DFT results

alpha-cristobalite SiO$_{2}$ (101) surface carrying 4.9 × 10¹⁴ single silanols/cm², band of the rock of CH3 bonded to C (the highest in wavenumber of 5 such; 2 modes per cell) at the reacting site after the step O-SiMe3* + [AlMe2(OiPr)]2 → O-Al2Me3(OiPr)2* + SiMe4 (earlier: SiMe3(NMe2) binds at O-H and loses NMe2 as HNMe2), lateral cell size 1.6 nm²
functional: DFT (PBEsol)
remark: such values missed their lab check in r2SCAN+rVV10; the product may have lower forms
intensity-weighted band center in the harmonic approximation: 1150 1/cm

hydroxylated monoclinic ZrO2(-111), with 4.5 bridging OH per nm², band of the torsion of OH bonded to Zr (mixed with the bend of OH bonded to Hf and Zr; one mode per cell) at the reacting site after the step O-HfCl3* + H2O → O-HfCl2(OH)* + HCl (earlier: HfCl4 binds at O-H and loses Cl as HCl), 1.3 nm² cell
functional: DFT (PBEsol)
remark: such values missed their lab check in r2SCAN+rVV10; the product may have lower forms
harmonic vibrational wavenumber ν̃: 569 1/cm

β-Si$_{3}$N$_{4}$(0001) with 6.0 NH$_{2}$/nm² and 6.0 NH/nm², band of the rock of NH2 bonded to Si (2 modes per cell) at the reacting site after the step N-H* + SiPh(OMe)3 → N-SiPh(OMe)2* + MeOH, lateral cell size 1.5 nm²
functional: DFT (PBEsol)
remark: such values missed their lab check in r2SCAN+rVV10; the product may have lower forms
intensity-weighted band center in the harmonic approximation: 903 1/cm

4H-SiC (space group P63mc), vanadium (V, which isn't a vacancy) on Si's site next to interstitial H, 4H polytype, charge -1, nearly C3v symmetry, local vibrational mode: the highest of 3, mainly a stretch of V-H
functional: RPBE at r²SCAN's lattice
ω$_{harm}$: 1725 1/cm

clean Mo(110), band of the symmetric C-H stretch of CH3 bonded to three Mo (one mode per cell) at the reacting site after the step AlMe2(OiPr) → AlMe(OiPr)* + Me*, lateral cell size 1.1 nm²
functional: rev-vdW-DF2
remark: such values missed their lab check in r2SCAN+rVV10; the product may have lower forms
harmonic vibrational wavenumber ν̃: 2644 1/cm

clean W(110), band of the W-F stretch of F bonded to Mo and W (mixed with the antisymmetric Mo-F stretch of F bonded to Mo and W; 3 modes per cell) at the reacting site after the step MoF6 → MoF5* + F*, lateral cell size 1.1 nm²
functional: r²SCAN+rVV10
remark: such values missed their lab check in r2SCAN+rVV10; the product may have lower forms
intensity-weighted band center in the harmonic approximation: 342 1/cm

zincblende zinc monoselenide, vacancy–H defect pair (V$_{\mathrm{Zn}}$–H$_{\mathrm{i}}$), charge -1, C3v symmetry, local vibrational mode: the highest of 2, mainly a stretch of Se-H
functional: RPBE at r²SCAN's lattice
harmonic vibrational frequency (64-site supercell, single k-point): 2182 1/cm

quartz-type germanium(IV) oxide, vacancy–H defect pair (V$_{\mathrm{Ge}}$–H$_{\mathrm{i}}$), charge 0, C1 symmetry, local vibrational mode: the 2nd highest of 4, mostly of atoms other than the defect's H and O, in a phonon gap
functional: HSE06 at r²SCAN's lattice
remark: its lab check passed, but had no case like this
ω$_{harm}$: 777 1/cm

otherwise H-terminated Si(110), band of the Ge-Cl stretch of Cl bonded to Ge (one mode per cell) at the reacting site before the step Cl* + H* → HCl(g) (at two top atoms that face each other across a trough (Ge-Cl and Ge-H)), lateral cell size 1.3 nm²
functional: r²SCAN+rVV10
harmonic vibrational wavenumber ν̃: 370 1/cm
harmonic frequency ω of the deuterated analog (D for H): 370 1/cm

a-InGaZnO$_{4}$ (6.9 OH/nm²), band of the Hf-Cl stretch of Cl bonded to Hf (mixed with the motion of the slab's own bonds; one mode per cell) at the reacting site before the step O-HfCl3* + H2O → O-HfCl2(OH)* + HCl (earlier: HfCl4 binds at O-H and loses Cl as HCl), lateral cell size 1.2 nm²
functional: r²SCAN+rVV10
remark: such values missed their lab check in r2SCAN+rVV10; one small patch, and a learned potential made the glass; other bonds also changed, which the equation doesn't show; less sure, as it couples to atoms that were held
harmonic vibrational wavenumber ν̃: 391 1/cm
harmonic frequency ω of the deuterated analog (D for H): 391 1/cm

clean Ru(0001), band of the antisymmetric deformation of CH3 bonded to Ru and Si (mixed with the antisymmetric deformation of CH3 bonded to Si; the higher in wavenumber of 2 such; 2 modes per cell) at the reacting site after the step SiHMe3 → SiMe3* + H*, lateral cell size 1.0 nm²
functional: r²SCAN+rVV10
remark: such values missed their lab check in r2SCAN+rVV10; the product may have lower forms
intensity-weighted band center in the harmonic approximation: 1432 1/cm
harmonic frequency ω of the deuterated analog (D for H): 1037 1/cm

2H-tungsten(IV) selenide, N–P defect pair (N$_{\mathrm{Se}}$–P$_{\mathrm{Se}}$), 2H polytype, at the measured lattice, charge 0, C1 symmetry, local vibrational mode: the 3rd highest of 7
functional: DFT (PBEsol)
ω$_{harm}$: 564 1/cm

wurtzite zinc monoxide, Al–Cu defect pair (Al$_{\mathrm{Zn}}$–Cu$_{\mathrm{Zn}}$), charge +1, Cs symmetry, local vibrational mode: the 2nd highest of 7
functional: HSE06 at r²SCAN's lattice
remark: its lab check passed, but had no case like this
ω$_{harm}$: 697 1/cm

clean Ir(111), band of the skeletal bend at CH bonded to two C and Ir (mixed with the bend of CH bonded to two C and Ir; skeletal bend at Ir bonded to two C and 9 Ir; the highest in wavenumber of 4 such; 2 modes per cell) at the reacting site after the step RuCp2 → Ru(C5H5)* + C5H5*, lateral cell size 1.0 nm²
functional: rev-vdW-DF2
remark: such values missed their lab check in r2SCAN+rVV10; the product may have lower forms
intensity-weighted band center in the harmonic approximation: 751 1/cm

hydroxylated α-Al$_{2}$O$_{3}$(0001) with a bridging OH density of 15.3 nm⁻², loss peak (mostly the O-H stretch of weakly hydrogen-bonded OH bonded to two Al) in the infrared difference spectrum (after less before, reacting groups only, field normal to the surface, 20 cm-1 line width) of the step O-MoCl4* + H2O → O-MoCl3(OH)* + HCl (earlier: MoCl5 binds at O-H and loses Cl as HCl), lateral cell size 1.4 nm²
functional: r²SCAN+rVV10
remark: such values missed their lab check in r2SCAN+rVV10; the product may have lower forms
harmonic vibrational wavenumber ν̃: 3729 1/cm

H-passivated Si$_{0.5}$Ge$_{0.5}$(100)-2×1 surface with one H atom per dimer atom, band of the antisymmetric Hf-N stretch of N bonded to two C and Hf (mixed with the rock of CH3 bonded to C; one mode per cell) at the reacting site after the step Si-H* + Hf(NEtMe)4 → Si-Hf(NEtMe)3* + HNEtMe, lateral cell size 1.2 nm²
functional: r²SCAN+rVV10
remark: one random arrangement of the alloy; the product may have lower forms
harmonic vibrational wavenumber ν̃: 578 1/cm
harmonic frequency ω of the deuterated analog (D for H): 503 1/cm

(2×1) Ge(001) with H termination everywhere else, band of the symmetric Ge-H stretch of GeH3 bonded to Ge (2 modes per cell) at the reacting site after the step Ge2H6(g) → GeH3* + GeH3* (at the two atoms of one dimer (bare Ge and bare Ge)), lateral cell size 2.6 nm²
functional: r²SCAN+rVV10
remark: the product may have lower forms
intensity-weighted band center in the harmonic approximation: 2117 1/cm
anharmonic wavenumber estimated from a Morse potential: 2039 1/cm
harmonic frequency ω of the deuterated analog (D for H): 1501 1/cm

bixbyite diindium trioxide, Ga–Si defect pair (Ga$_{\mathrm{In}}$–Si$_{\mathrm{In}}$), charge +1, C1 symmetry, local vibrational mode: the highest of 4 found about its light atoms, mainly a stretch of O-Si
functional: r2SCAN meta-GGA
remark: its lab check passed, but had no case like this
ω$_{harm}$: 819 1/cm
harmonic vibrational frequency with silicon-30 substituted for the defect's silicon-28 atom: 812 1/cm
ω$_{harm}$ (¹⁶O→¹⁸O, one O at 1.67 Å from defect Si): 789 1/cm

hydroxylated anatase TiO$_{2}$(001), with 4.7 terminal OH per nm², band of the bend of OH bonded to Ti (mixed with the torsion of OH bonded to Ti; the highest in wavenumber of 4 such; 2 modes per cell), lateral cell size 1.3 nm²
functional: rev-vdW-DF2
remark: such values missed their lab check in r2SCAN+rVV10; the real surface's full reconstruction is left out
intensity-weighted band center in the harmonic approximation: 984 1/cm

hexagonal La2O3 (space group P-3m1), Si on La's site next to a vacancy of O, charge +1, at a 4-fold site of O, C1 but nearly Cs symmetry, local vibrational mode: the 2nd highest of 3
functional: HSE06 at r²SCAN's lattice
remark: its lab check passed, but had no case like this
ω$_{harm}$: 704 1/cm

HfO$_{2}$($\bar{1}$11) (monoclinic, hydroxylated, terminal OH 2.3/nm², bridging OH 2.3/nm²), band of the symmetric Si-Cl stretch of Cl bonded to Si (mixed with the Hf-O stretch of O bonded to three Hf and Si; skeletal bend at Si bonded to two Cl, two O and Si; the lower in wavenumber of 2 such; one mode per cell) at the reacting site after the step O-H* + Si2Cl6 → O-Si(SiCl3)Cl2* + HCl (SiCl3 = trichlorosilyl), lateral cell size 1.3 nm²
functional: rev-vdW-DF2
remark: such values missed their lab check in r2SCAN+rVV10; the product may have lower forms
harmonic vibrational wavenumber ν̃: 400 1/cm

GaAs(110) with OH and H coadsorbed one per site on all first-layer Ga and As atoms respectively, band of the skeletal bend at Mo bonded to Cl and three O (mixed with the skeletal bend at Ga bonded to three As and O; one mode per cell) at the reacting site after the step O-H* + MoO2Cl2 → O-MoO2Cl* + HCl, lateral cell size 1.4 nm²
functional: DFT (PBEsol)
remark: the product may have lower forms
harmonic vibrational wavenumber ν̃: 326 1/cm

cubic Y2O3 (space group Ia-3), Hf on Y's site next to Si on Y's site, charge -1, C1 symmetry, local vibrational mode: the 2nd highest of 2 found about its light atoms, mainly a stretch of O-Si
functional: PBEsol at r²SCAN's lattice
remark: its lab check passed, but had no case like this
ω$_{harm}$: 671 1/cm

wurtzite gallium mononitride, F–P defect pair (F$_{\mathrm{N}}$–P$_{\mathrm{N}}$), charge +2, Cs symmetry, local vibrational mode: the 4th highest of 4, in a phonon gap
functional: r2SCAN meta-GGA
remark: its lab check passed, but had no case like this
ω$_{harm}$: 451 1/cm